Formula & Symmetry & Case & Method & Remark & Result \\
\hline
BaSr2Ca3 & P4/mmm & (110) facet, 9.7 Å thick layer & DFT (PBEsol) & - & density of states N(E) averaged over approximately EF ± 0.2 eV 1.477 states/eV per atom \\
GdRu2B2 & Fddd & (001) facet, 9.7 Å thick layer & HSE06 hybrid DFT & doubtful: it includes the strain energy of another functional's geometry & surface formation energy 2.20 J m-2 \\
Sr2CaZn9 & C2/m & (100) facet, 13.5 Å thick layer & r²SCAN+SOC & doubtful: it includes the strain energy of another functional's geometry & surface formation energy 0.67 J m-2 \\
Rb2ReI6 & Fm-3m & (111) facet, 19.4 Å thick layer & HSE06 hybrid DFT & not the ground state & magnetic moment per atom 0.33 μB per atom \\
SrCu2AsSb & P4/nmm & bismuth incorporated on the antimony sublattice, 1/8 substitution & r²SCAN+SOC & doubtful: it includes the strain energy of another functional's geometry & substitution energy E_sub 0.63 eV \\
NiWO4 (nickel(II) tungstate) & P21/c & (001) facet, 7.5 Å thick layer & DFT (PBEsol) & doubtful: the cell's symmetry or starting geometry may have kept it from a lower structure & surface formation energy 1.14 J m-2 \\
Y2Ir3Ga & R-3m & zinc incorporated on the gallium sublattice, 1/4 substitution & DFT-LDA & - & density of states N(E) averaged over approximately EF ± 0.4 eV 0.643 states/eV per atom \\
Cd3Hg2Se5 & Cm & - & PBE0+SOC & - & computed largest gap near EF 1.235 eV; computed E_gap (HOMO-LUMO) 1.235 eV \\
CaMg6VO8 & P4/mmm & neutral magnesium-site vacancy (site 2 of 3), 32-atom simulation cell & BLYP & - & total magnetization of the cell 4 μB; max. atomic spin moment ms 1.812 μB \\
Mn2FeInN & P4/mmm & neutral manganese-site vacancy, 30-atom simulation cell & HSE03 & - & total magnetization of the cell 56.77 μB; max. atomic spin moment ms 3.659 μB \\
Cu4Si2SeS5 & Cm & - & N12 & doubtful: it includes the strain energy of another functional's geometry & energy relative to the composition-weighted average of Cu2SiS3 and Cu2SiSe3 in their Cmc21 forms 0.858 meV/atom \\
Sc3SnO & P4/mbm & (100) facet, 6.2 Å thick layer & HSE06 hybrid DFT & - & work function 2.63 eV \\
V6W5Mo & Immm & - & DFT (PBEsol) & - & formation enthalpy -0.09 eV per atom \\
MnFeIr4Ga8 & C2/m & - & PET-OMat-S (machine-learned potential) & - & polycrystalline transverse sound velocity 1.970 km s⁻¹; Debye temperature (elastic) 265.8 K \\
YSeF (yttrium selenide fluoride) & P63/mmc & (10-10) facet, 3.5 Å thick layer & DFT (PBEsol) & - & surface formation energy 0.61 J m-2 \\
Co3Si & Pmmn & (100) surface, 7.9 Å film & r2SCAN meta-GGA & - & work function 4.81 eV \\
La3Ti2N6 & I4/mmm & (101) facet, 3.9 Å thick layer & SevenNet-0 (machine-learned potential) & - & surface formation energy 0.91 J m-2 \\
Zn8S3Te5 & Pm & Cu substituting for Zn (site 6 of 8), 1 in 16 & r2SCAN meta-GGA & - & length of lattice vector a 9.848 Å; b-axis length 4.081 Å; unit cell dimension c 9.864 Å; average bond length at the dopant site (4 nearest neighbors) 2.479 Å; relative change in mean atomic volume -1.138 % \\
HfTi2Te6 & - & neutral hafnium-on-titanium antisite in a sheet, relative to the pure elements, supercell of 36 atoms & r²SCAN+D3(BJ) & - & E_form -0.47 eV \\
Hf4VC5 & - & (001)-cut slab, ≈11-Å-thick layer, film plane {100} in the underlying cubic frame, outermost C exchanged for B & DFT (PBEsol) & doubtful & density of states N(E) averaged over approximately EF ± 0.2 eV 0.382 states/eV per atom \\
Ni12AlSi3 & P4/mmm & platinum incorporated on the nickel sublattice (site 3 of 5), with 8.33% platinum & r2SCAN meta-GGA & - & density of states N(E) averaged over approximately EF ± 0.4 eV 0.704 states/eV per atom \\
PtAu & Pmmn & - & HSE06 hybrid DFT & - & density of states N(E) averaged over approximately EF ± 0.4 eV 0.648 states/eV per atom; G_Hill 39.98 GPa; Hill Young's modulus EH 112.5 GPa; Voigt-Reuss-Hill Poisson ratio ν_VRH 0.407; longitudinal wave velocity of the polycrystalline aggregate 3.566 km s⁻¹; polycrystalline transverse sound velocity 1.415 km s⁻¹ \\
TiAlNb2C4 & P-1 & neutral C vacancy (next to 1 Al, 3 Nb and 2 Ti), 32-atom cell, from the pure elements & r²SCAN+D3(BJ)-ATM & - & E_form 0.62 eV \\
Ge5C & P-3m1 & arsenic incorporated on the germanium sublattice (site 4 of 5), 1/40 substitution & r2SCAN meta-GGA & - & length of lattice vector a 3.793 Å; unit cell dimension c 18.58 Å; average bond length at the dopant site (4 nearest neighbors) 2.446 Å; relative change in mean atomic volume 0.560 % \\